At the r²SCAN+rVV10 level, the (100) surface of CsEuAsTe3 (P21/c) shows an ionization potential (IP) of 2.5 eV.
At the r²SCAN+rVV10 level, the (0001) surface of MgZrO3 (R-3) shows an ionization potential (IP) of 6.1 eV.
At the r2SCAN meta-GGA level, the (112) surface of Al2SbP (P-4m2) shows an ionization potential (IP) of 5.3 eV.
At the r2SCAN meta-GGA level, a (11$\bar{2}$0) slab of HfO$_{6}$Sr$_{4}$ (No. 167) shows an ionization potential (IP) of 4.1 eV.
At the r²SCAN+rVV10 level, a (0001) slab of SiTe$_{3}$Y (No. 162) shows an ionization potential (IP) of 5.9 eV.
At the r2SCAN meta-GGA level, a (110) slab of Ge$_{3}$O$_{12}$Sb$_{4}$ (No. 220) shows an ionization potential (IP) of 6.4 eV.
At the r2SCAN meta-GGA level, the (100) surface of MnO2 (Fd-3m) shows an ionization potential (IP) of 6.8 eV.
According to r2SCAN meta-GGA, a (010) slab of Cl$_{4}$ErNa (No. 13) (remark: 4f levels left out) has an ionization potential (IP) of 7.8 eV.
At the r2SCAN meta-GGA level, a (14$\bar{5}$0) slab of Bi$_{6}$MoO$_{12}$ (No. 148) shows an ionization potential (IP) of 4.8 eV.
At the r2SCAN meta-GGA level, a (110) slab of MgO$_{5}$Zr$_{2}$ (No. 63) shows an ionization potential (IP) of 6.8 eV.
According to r2SCAN meta-GGA, a (010) slab of AsCoS (No. 29) (treated as non-magnetic) has an ionization potential (IP) of 5.5 eV.
At the r2SCAN meta-GGA level, the (101) surface of Al2CTe (I-42d) shows an ionization potential (IP) of 4.7 eV.